Computed values

Compound & Symmetry & System & Method & Remark & Result \\
\hline
magnesium zirconium nitride (MgZr$_{3}$N$_{4}$) & I4/mmm & - & vdW-DF-cx & - & D(E) averaged from about 0.2 eV below to about 0.2 eV above E$_{F}$ 0.221 states/eV per atom \\
Zr2VN2 & C2/m & (110) surface, 8.2 Å film & DFT (r2SCAN) & - & D(E) averaged from about 0.2 eV below to about 0.2 eV above E$_{F}$ 0.595 states/eV per atom \\
Y-Sc-Rh-Pt compound YScRhPt & P4mm & (110)-oriented surface, 4.7 Å thick film & DFT-PBEsol & doubtful & D(E) averaged from about 0.2 eV below to about 0.2 eV above E$_{F}$ 0.714 states/eV per atom \\
manganese nickel nitride (MnNiN$_{2}$) & I$\bar{4}$2d & (110)-oriented surface, 4.5 Å thick film & DFT (r2SCAN) & - & D(E) averaged from about 0.2 eV below to about 0.2 eV above E$_{F}$ 0.559 states/eV per atom \\
Ni8N & Fm-3m & (111) surface, 16.4 Å film & DFT-PBEsol & - & D(E) averaged from about 0.2 eV below to about 0.2 eV above E$_{F}$ 1.456 states/eV per atom; spin polarization near the Fermi level -45.58 %; highest spin moment of any atom 0.715 μB \\
La-Sc-Ag compound La$_{2}$ScAg & P4mm & - & r2SCAN+SOC & - & D(E) averaged from about 0.2 eV below to about 0.2 eV above E$_{F}$ 1.369 states/eV per atom; average v$_{F}$ 2.790 10⁵ m/s \\
MoP2 & Cmc21 & (100) surface, 4.7 Å film & hybrid DFT (HSE06) & - & D(E) averaged from about 0.2 eV below to about 0.2 eV above E$_{F}$ 0.422 states/eV per atom \\
nickel cobalt germanide (NiCo$_{2}$Ge$_{2}$) & P$\bar{6}$m2 & (11$\bar{2}$0)-oriented surface, 7.7 Å thick film & DFT (LDA) & not the ground state & D(E) averaged from about 0.2 eV below to about 0.2 eV above E$_{F}$ 1.046 states/eV per atom; spin polarization near the Fermi level -36.36 %; highest spin moment of any atom 0.882 μB \\
Rh2WO6 & P42/mnm & (001) surface, 9.0 Å film & DFT-PBEsol & - & D(E) averaged from about 0.2 eV below to about 0.2 eV above E$_{F}$ 0.577 states/eV per atom \\
Hf-Ir-Cu-Al compound Hf$_{3}$Ir$_{2}$CuAl$_{3}$ & P$\bar{6}$2m & - & DFT (r2SCAN) & doubtful & D(E) averaged from about 0.2 eV below to about 0.2 eV above E$_{F}$ 0.326 states/eV per atom \\
Mg-Pd-Cu compound MgPd$_{2}$Cu & Fm$\bar{3}$m & (110)-oriented surface, 4.3 Å thick film & DFT (LDA) & - & D(E) averaged from about 0.2 eV below to about 0.2 eV above E$_{F}$ 0.296 states/eV per atom \\
Bi3Te2Se2 & C2/m & (001) surface, 14.8 Å film & hybrid DFT (HSE06) & - & D(E) averaged from about 0.2 eV below to about 0.2 eV above E$_{F}$ 0.323 states/eV per atom \\
Y-Sc-Pd-Ga compound YScPd$_{2}$Ga$_{2}$ & P$\bar{3}$m1 & (11$\bar{2}$0)-oriented surface, 4.4 Å thick film & WC & - & D(E) averaged from about 0.2 eV below to about 0.2 eV above E$_{F}$ 0.724 states/eV per atom \\
Mg-Hf-Pt-Zn compound MgHf$_{2}$Pt$_{4}$Zn & R$\bar{3}$m & - & hybrid DFT (HSE06) & - & D(E) averaged from about 0.2 eV below to about 0.2 eV above E$_{F}$ 0.399 states/eV per atom \\
La-Ru-Au compound La$_{4}$RuAu & C2/c & (001)-oriented surface, 12.2 Å thick film & DFT-PBEsol & - & D(E) averaged from about 0.2 eV below to about 0.2 eV above E$_{F}$ 1.135 states/eV per atom \\
Mg-Sc-Pd compound Mg$_{2}$Sc$_{2}$Pd & I4/mmm & - & DFT (r2SCAN) & - & D(E) averaged from about 0.2 eV below to about 0.2 eV above E$_{F}$ 0.539 states/eV per atom \\
Sr-Cu-Sn compound SrCu$_{2}$Sn & P6$_{3}$/mmc & (11$\bar{2}$0)-oriented surface, 8.8 Å thick film & EV93 & - & D(E) averaged from about 0.2 eV below to about 0.2 eV above E$_{F}$ 0.439 states/eV per atom \\
zirconium cobalt germanide (ZrCoGe) & P4/nmm & - & MS0 & - & D(E) averaged from about 0.2 eV below to about 0.2 eV above E$_{F}$ 0.698 states/eV per atom \\
NaCl-type GaP & - & (001)-oriented surface, 7.6 Å thick film & DFT (r2SCAN) & - & D(E) averaged from about 0.2 eV below to about 0.2 eV above E$_{F}$ 0.513 states/eV per atom \\
magnesium lanthanum rhodium silicide (MgLaRhSi$_{2}$) & I$\bar{4}$m2 & (100)-oriented surface, 10.3 Å thick film & DFT (r2SCAN) & - & D(E) averaged from about 0.2 eV below to about 0.2 eV above E$_{F}$ 0.563 states/eV per atom \\
Sr-Ag-In compound SrAgIn & P$\bar{6}$2m & (10$\bar{1}$0)-oriented surface, 6.7 Å thick film & hybrid DFT (HSE06) & doubtful & D(E) averaged from about 0.2 eV below to about 0.2 eV above E$_{F}$ 0.434 states/eV per atom \\
strontium copper oxide (SrCuO$_{2}$) & - & (100) surface slab, slab thickness of about 9 Å & optB88-vdW & - & D(E) averaged from about 0.2 eV below to about 0.2 eV above E$_{F}$ 0.192 states/eV per atom \\
tantalum molybdenum carbide (TaMo$_{2}$C) & P6$_{3}$/mmc & - & r2SCAN+SOC & - & D(E) averaged from about 0.2 eV below to about 0.2 eV above E$_{F}$ 0.684 states/eV per atom \\
Co-Pt-Ni compound Co$_{2}$PtNi$_{3}$ & Amm2 & - & DFT-PBEsol & - & D(E) averaged from about 0.2 eV below to about 0.2 eV above E$_{F}$ 1.170 states/eV per atom; spin polarization near the Fermi level -72.29 %; highest spin moment of any atom 1.838 μB \\